Computed values

Task: estimate the r2SCAN result for a neutral vacant Ba site in BaSr2Ca4 intermetallic (P3m1, No. 156) (pure-element reservoirs, 28-atom supercell).
Answer: E_form 0.86 eV

Q: What does r2SCAN give for a neutral vacant Si site in TiSi (titanium silicide) (Cmcm, No. 63) (24-atom simulation cell, Ti-rich chemical potentials)?
A: The E_form is 1.16 eV.